DFT results

At the r2SCAN+D3(BJ)-ATM level, Ti3C2Si (space group P63/mmc) shows a DOS within ~0.4 eV of EF of 0.294 states/eV per atom.
According to LDA (VWN), Ag substituting for Fe (next to 8 Fe) in Fe3Al (space group Fm-3m) (1 in 24) has a DOS within ~0.4 eV of EF of 1.053 states/eV per atom, a spin polarization around the Fermi energy of -33.99 % and a largest on-site spin moment of 2.416 Bohr magnetons.
At the HSE06 level, Lu_Ce in CeNi2Al3 (space group P6/mmm) (sublattice concentration 1/6) shows a DOS within ~0.4 eV of EF of 0.517 states/eV per atom.
According to MS0, Lu substituting for Sc (next to 1 In, 12 Ni and 3 Sc) in Sc3Ni8In (space group P3m1) (16.7% Lu) has a DOS within ~0.4 eV of EF of 0.816 states/eV per atom.